DFT results

LAK on r2SCAN geometries run on amorphous In-Ga-Zn oxide (In:Ga:Zn = 3:2:1), O atom (neighbours Ga at 1.81 Å (which has 4 O), In at 2.15 Å (6 O), In at 2.17 Å (4 O); 2.85 Å from the defect) at an O vacancy holding one H (charge -1; as H on metal; the missing O was bonded to 2 In, 1 Ga and 1 Zn; nearest metals Ga at 2.1 Å, In at 2.1 Å, Zn at 2.5 Å, In at 2.5 Å and In at 3.6 Å) (remark: such values missed their lab check; a learned potential made the glass; metals trap two of the electrons, and in HSE06 such forms are almost never as stable as charge +1; includes a lasting rearrangement of the glass) finished: ¹⁷O quadrupole coupling constant (C_Q) = 4.56 MHz, asymmetry parameter η of the electric field gradient tensor = 0.33
r2SCAN run on amorphous gallium zinc oxide with an atomic Ga:Zn ratio of 2:1, O atom (bonded to 3 Ga; 3.35 Å from the defect) at an O vacancy (charge 0; the missing O was bonded to 2 Ga and 1 Zn; nearest metals Ga at 1.7 Å, Zn at 1.7 Å, Ga at 2.4 Å, Ga at 3.2 Å and Ga at 3.5 Å) (remark: such values missed their lab check; a learned potential made the glass) finished: ¹⁷O quadrupole coupling constant (C_Q) = 4.40 MHz, asymmetry parameter η of the electric field gradient tensor = 0.39
r2SCAN run on amorphous indium gallium zinc oxide with an atomic ratio of In:Ga:Zn = 3:1:1, O atom (bonded to 2 In, 1 Ga and 1 Zn; 2.96 Å from the defect) at an O vacancy with one H 3.9 Å away (charge -1; as H on metal; the missing O was bonded to 2 In and 1 Zn; the metals nearest to the vacant site are Ga at 1.1 Å, Zn at 1.8 Å, Zn at 2.0 Å, In at 3.3 Å and Zn at 3.4 Å) (remark: such values missed their lab check; a learned potential made the glass; it may ionize in a larger cell; metals trap two of the electrons, and in HSE06 such forms are almost never as stable as charge +1) finished: ¹⁷O quadrupole coupling constant (C_Q) = -3.07 MHz, asymmetry parameter η of the electric field gradient tensor = 0.50
HSE06 on r2SCAN geometries run on amorphous indium gallium zinc oxide with an atomic ratio of In:Ga:Zn = 2:1:2, O atom (bonded to 3 In and 1 Zn; 2.72 Å from the defect) at an O vacancy holding one H (charge +1; as H on metal; the missing O was bonded to 3 In and 1 Zn; nearest metals In at 1.8 Å, Zn at 2.0 Å, In at 2.2 Å, Ga at 3.5 Å and Zn at 3.7 Å) (remark: such values missed their lab check; a learned potential made the glass; includes a lasting rearrangement of the glass) finished: ¹⁷O quadrupole coupling constant (C_Q) = -2.63 MHz
LAK on r2SCAN geometries run on amorphous indium gallium zinc oxide with an atomic ratio of In:Ga:Zn = 4:1:1, O atom (bonded to 2 In and 1 Ga; 2.74 Å from the defect) at an O vacancy holding one H (charge -1; as H on metal; the missing O was bonded to 2 In, 1 Ga and 1 Zn; nearest metals Zn at 2.0 Å, In at 2.2 Å, In at 2.3 Å, Ga at 2.5 Å and Ga at 3.3 Å) (remark: such values missed their lab check; a learned potential made the glass; it may ionize in a larger cell; metals trap two of the electrons, and in HSE06 such forms are almost never as stable as charge +1) finished: ¹⁷O quadrupole coupling constant (C_Q) = 4.43 MHz
HSE06 on r2SCAN geometries run on amorphous gallium zinc oxide with an atomic Ga:Zn ratio of 1:2, O atom (bonded to 1 Ga and 3 Zn at 1.89 to 2.09 Å), non-defective cell, melt-quench realization 7 (remark: such values missed their lab check; a learned potential made the glass) finished: ¹⁷O quadrupole coupling constant (C_Q) = -2.22 MHz
LAK on r2SCAN geometries run on amorphous indium zinc oxide with an atomic In:Zn ratio of 2:1, O atom (bonded to 3 In and 1 Zn; 3.25 Å from the defect) at interstitial H (charge +1; as a hydroxyl; nearest metals Zn at 2.4 Å, Zn at 2.5 Å, In at 2.6 Å, Zn at 2.6 Å and Zn at 3.0 Å) (remark: such values missed their lab check; a learned potential made the glass) finished: ¹⁷O quadrupole coupling constant (C_Q) = 1.50 MHz
r2SCAN run on amorphous indium zinc oxide with an atomic In:Zn ratio of 1:2, O atom (bonded to 2 In and 2 Zn; 2.53 Å from the defect) at an O vacancy holding one H (charge +1; as H on metal; the missing O was bonded to 2 In and 2 Zn; nearest metals Zn at 2.0 Å, In at 2.1 Å, Zn at 2.1 Å, In at 2.5 Å and Zn at 2.9 Å) (remark: such values missed their lab check; a learned potential made the glass) finished: ¹⁷O quadrupole coupling constant (C_Q) = -3.44 MHz, asymmetry parameter η of the electric field gradient tensor = 0.05
LAK on r2SCAN geometries run on amorphous Ga2O3, O atom (of a hydroxyl; neighbours Ga at 1.86 Å (which has 4 O), Ga at 1.95 Å (5 O); H at 1.009 Å; 1.01 Å from the defect) at interstitial H (charge +1; as a hydroxyl; nearest metals Ga at 2.4 Å, Ga at 2.4 Å, Ga at 2.6 Å, Ga at 2.7 Å and Ga at 3.4 Å) (remark: such values missed their lab check; a learned potential made the glass) finished: ¹⁷O quadrupole coupling constant (C_Q) = 5.40 MHz, asymmetry parameter η of the electric field gradient tensor = 0.65
r2SCAN run on amorphous indium gallium oxide with an atomic In:Ga ratio of 3:1, O atom (bonded to 4 In; 2.98 Å from the defect) at interstitial H (charge +1; as a hydroxyl; nearest metals Ga at 2.5 Å, In at 2.6 Å, In at 2.9 Å, In at 3.0 Å and In at 3.1 Å) (remark: such values missed their lab check; a learned potential made the glass) finished: ¹⁷O quadrupole coupling constant (C_Q) = -2.09 MHz, asymmetry parameter η of the electric field gradient tensor = 0.62
HSE06 on r2SCAN geometries run on amorphous indium gallium zinc oxide with an atomic ratio of In:Ga:Zn = 2:1:1, O atom (bonded to 1 In, 1 Ga and 1 Zn; 3.40 Å from the defect) at an O vacancy holding one H (charge -1; as H on metal; the missing O was bonded to 1 Ga and 2 Zn; nearest metals Zn at 1.6 Å, Ga at 1.6 Å, Zn at 2.6 Å, Zn at 2.7 Å and Zn at 3.4 Å) (remark: such values missed their lab check; a learned potential made the glass; it may ionize in a larger cell; metals trap two of the electrons, and in HSE06 such forms are almost never as stable as charge +1) finished: ¹⁷O quadrupole coupling constant (C_Q) = -3.43 MHz
HSE06 on r2SCAN geometries run on amorphous indium gallium oxide with an atomic In:Ga ratio of 2:1, O atom (bonded to 2 In and 2 Ga at 1.88 to 2.21 Å), non-defective cell, melt-quench realization 3 (remark: such values missed their lab check; a learned potential made the glass) finished: ¹⁷O quadrupole coupling constant (C_Q) = -2.53 MHz
r2SCAN run on amorphous indium gallium zinc oxide with an atomic ratio of In:Ga:Zn = 1:2:1, O atom (bonded to 3 In and 1 Zn at 1.95 to 2.33 Å), non-defective cell, melt-quench realization 6 (remark: such values missed their lab check; a learned potential made the glass) finished: ¹⁷O quadrupole coupling constant (C_Q) = 3.05 MHz, asymmetry parameter η of the electric field gradient tensor = 0.49
LAK on r2SCAN geometries run on amorphous indium gallium zinc oxide with an atomic ratio of In:Ga:Zn = 2:1:3, O atom (bonded to 4 In; 3.98 Å from the defect) at an O vacancy with one H 3.7 Å away (charge +1; as H on metal; the missing O was bonded to 3 In and 2 Zn; the metals nearest to the vacant site are Zn at 2.2 Å, In at 2.2 Å, In at 2.3 Å, In at 2.5 Å and Zn at 2.5 Å) (remark: such values missed their lab check; a learned potential made the glass) finished: ¹⁷O quadrupole coupling constant (C_Q) = -2.10 MHz
r2SCAN run on amorphous indium gallium zinc oxide with an atomic ratio of In:Ga:Zn = 1:1:2, O atom (bonded to 2 Ga and 1 Zn; 3.07 Å from the defect) at interstitial H (charge -1; as H on metal; nearest metals Zn at 1.6 Å, Ga at 1.7 Å, Ga at 3.5 Å, In at 3.5 Å and In at 3.6 Å) (remark: such values missed their lab check; a learned potential made the glass; usually not the lowest form at this charge) finished: ¹⁷O quadrupole coupling constant (C_Q) = 5.54 MHz, asymmetry parameter η of the electric field gradient tensor = 0.39
HSE06 on r2SCAN geometries run on amorphous Ga-Zn oxide (Ga:Zn = 5:1), O atom (bonded to 2 Ga and 1 Zn at 1.81 to 1.97 Å), defect-free, quenched sample 8 (remark: such values missed their lab check; a learned potential made the glass) finished: ¹⁷O quadrupole coupling constant (C_Q) = 5.77 MHz
LAK on r2SCAN geometries run on amorphous indium gallium zinc oxide with an atomic ratio of In:Ga:Zn = 1:4:1, O atom (bonded to 3 Ga; 3.02 Å from the defect) at an O vacancy holding two H (charge 0; as two H on metals; the missing O was bonded to 1 In, 1 Ga and 1 Zn; nearest metals Zn at 2.1 Å, Ga at 2.2 Å, In at 2.6 Å, Ga at 2.8 Å and Zn at 3.1 Å) (remark: such values missed their lab check; a learned potential made the glass) finished: ¹⁷O quadrupole coupling constant (C_Q) = 3.68 MHz
HSE06 on r2SCAN geometries run on amorphous indium gallium zinc oxide with an atomic ratio of In:Ga:Zn = 5:1:6, O atom (bonded to 1 In, 1 Ga and 1 Zn; 3.06 Å from the defect) at interstitial H (charge -1; as H on metal; nearest metals In at 1.8 Å, In at 1.9 Å, In at 2.8 Å, Ga at 3.1 Å and In at 3.5 Å) (remark: such values missed their lab check; a learned potential made the glass; usually not the lowest form at this charge; includes a lasting rearrangement of the glass) finished: ¹⁷O quadrupole coupling constant (C_Q) = 5.95 MHz
r2SCAN run on amorphous In-Zn oxide (In:Zn = 5:1), O atom (bonded to 4 In; to 3 In without the defect; 2.74 Å from the defect) at interstitial H (charge -1; as H on metal; nearest metals In at 1.9 Å, In at 2.0 Å, In at 2.9 Å, In at 3.1 Å and In at 3.3 Å) (remark: such values missed their lab check; a learned potential made the glass; usually not the lowest form at this charge; includes a lasting rearrangement of the glass) finished: ¹⁷O quadrupole coupling constant (C_Q) = -2.56 MHz, asymmetry parameter η of the electric field gradient tensor = 0.39
HSE06 on r2SCAN geometries run on amorphous InGaZnO4 with a low mass density of 5.24 g cm⁻³, O atom (bonded to 2 In and 2 Zn; 3.73 Å from the defect) at interstitial H (charge +1; as a hydroxyl; nearest metals Zn at 2.5 Å, In at 2.7 Å, Zn at 3.0 Å, Zn at 3.1 Å and Ga at 3.4 Å) (remark: such values missed their lab check; a learned potential made the glass; includes a lasting rearrangement of the glass) finished: ¹⁷O quadrupole coupling constant (C_Q) = 2.17 MHz
HSE06 on r2SCAN geometries run on amorphous In-Zn oxide (In:Zn = 1:5), O atom (bonded to 2 In and 2 Zn; 2.87 Å from the defect) at an O vacancy holding one H (charge -1; as H on metal; the missing O was bonded to 2 In and 2 Zn; nearest metals Zn at 1.8 Å, In at 2.3 Å, In at 2.4 Å, Zn at 2.7 Å and Zn at 3.6 Å) (remark: such values missed their lab check; a learned potential made the glass; it may ionize in a larger cell; metals trap two of the electrons, and in HSE06 such forms are almost never as stable as charge +1) finished: ¹⁷O quadrupole coupling constant (C_Q) = 2.73 MHz
r2SCAN run on amorphous In-Ga-Zn oxide (In:Ga:Zn = 2:3:1), O atom (bonded to 1 In and 2 Ga at 1.86 to 2.11 Å), defect-free, quenched sample 3 (remark: such values missed their lab check; a learned potential made the glass) finished: ¹⁷O quadrupole coupling constant (C_Q) = 5.93 MHz, asymmetry parameter η of the electric field gradient tensor = 0.62
LAK on r2SCAN geometries run on amorphous indium gallium oxide with an atomic In:Ga ratio of 1:1, O atom (bonded to 2 In and 1 Ga; 2.61 Å from the defect) at interstitial H (charge -1; as H on metal; nearest metals Ga at 1.5 Å, In at 2.0 Å, In at 2.8 Å, Ga at 3.1 Å and In at 3.5 Å) (remark: such values missed their lab check; a learned potential made the glass; usually not the lowest form at this charge) finished: ¹⁷O quadrupole coupling constant (C_Q) = 4.00 MHz
r2SCAN run on amorphous gallium zinc oxide with an atomic Ga:Zn ratio of 1:1, O atom (bonded to 2 Ga and 1 Zn; 3.47 Å from the defect) at interstitial H (charge -1; as H on metal; nearest metals Ga at 1.5 Å, Zn at 2.1 Å, Ga at 2.7 Å, Zn at 2.9 Å and Ga at 3.1 Å) (remark: such values missed their lab check; a learned potential made the glass; usually not the lowest form at this charge) finished: ¹⁷O quadrupole coupling constant (C_Q) = 5.99 MHz, asymmetry parameter η of the electric field gradient tensor = 0.20
HSE06 on r2SCAN geometries run on amorphous In-Ga oxide (In:Ga = 1:2), O atom (bonded to 1 In and 2 Ga; 2.54 Å from the defect) at an O vacancy holding one H (charge +1; as H on metal; the missing O was bonded to 1 In and 2 Ga; nearest metals Ga at 1.8 Å, Ga at 1.9 Å, In at 2.1 Å, Ga at 3.0 Å and Ga at 3.3 Å) (remark: such values missed their lab check; a learned potential made the glass) finished: ¹⁷O quadrupole coupling constant (C_Q) = 4.75 MHz
r2SCAN run on amorphous indium zinc oxide with an atomic In:Zn ratio of 1:3, O atom (bonded to 4 Zn; 3.04 Å from the defect) at an O vacancy holding two H (charge 0; as two H on metals; the missing O was bonded to 1 In and 3 Zn; nearest metals In at 2.0 Å, Zn at 2.1 Å, Zn at 2.1 Å, Zn at 2.3 Å and In at 3.3 Å) (remark: such values missed their lab check; a learned potential made the glass) finished: ¹⁷O quadrupole coupling constant (C_Q) = 2.30 MHz, asymmetry parameter η of the electric field gradient tensor = 0.62
HSE06 on r2SCAN geometries run on amorphous indium gallium zinc oxide with an atomic ratio of In:Ga:Zn = 1:3:2, O atom (bonded to 3 Ga at 1.86 to 1.94 Å), non-defective cell, melt-quench realization 6 (remark: such values missed their lab check; a learned potential made the glass) finished: ¹⁷O quadrupole coupling constant (C_Q) = 4.80 MHz
r2SCAN run on amorphous indium gallium zinc oxide with an atomic ratio of In:Ga:Zn = 1:3:6, O atom (bonded to 2 Ga and 1 Zn; 2.63 Å from the defect) at an O vacancy holding one H (charge -1; as H on metal; the missing O was bonded to 1 Ga and 3 Zn; nearest metals Zn at 1.5 Å, Ga at 1.7 Å, Zn at 2.0 Å, Zn at 2.3 Å and Ga at 3.5 Å) (remark: such values missed their lab check; a learned potential made the glass; metals trap two of the electrons, and in HSE06 such forms are almost never as stable as charge +1) finished: ¹⁷O quadrupole coupling constant (C_Q) = 5.66 MHz, asymmetry parameter η of the electric field gradient tensor = 0.37
r2SCAN run on amorphous In-Ga-Zn oxide (In:Ga:Zn = 10:1:1), O atom (bonded to 3 In and 1 Zn; 2.60 Å from the defect) at interstitial H (charge +1; as a hydroxyl; nearest metals In at 2.7 Å, In at 2.7 Å, In at 2.9 Å, Zn at 3.1 Å and In at 3.1 Å) (remark: such values missed their lab check; a learned potential made the glass; the sign means little, as η is near 1) finished: ¹⁷O quadrupole coupling constant (C_Q) = -2.04 MHz, asymmetry parameter η of the electric field gradient tensor = 0.99
r2SCAN run on amorphous indium gallium oxide with an atomic In:Ga ratio of 1:5, O atom (bonded to 3 Ga; 2.97 Å from the defect) at interstitial H (charge +1; as a hydroxyl; nearest metals Ga at 2.3 Å, Ga at 2.5 Å, Ga at 2.6 Å, Ga at 2.7 Å and Ga at 2.9 Å) (remark: such values missed their lab check; a learned potential made the glass) finished: ¹⁷O quadrupole coupling constant (C_Q) = 6.00 MHz, asymmetry parameter η of the electric field gradient tensor = 0.12